With transition-state theory on ωB97M-V//r2SCAN+rVV10, we obtain for H2 adsorbed on amorphous SiO2 with 4.1 OH per nm², carrying the product of Ru(chd)(CO)3 → Ru(chd)(CO)2* + CO (1.45 nm² cell, gas at 10 Pa) (remark: not checked against measurements; one patch of a glass that a learned potential made; the precursor's own reaction is doubtful; the slab has a lower form) a log₁₀ of the equilibrium fractional surface coverage of the undissociated molecule at 250 °C, reactions excluded of -7.3.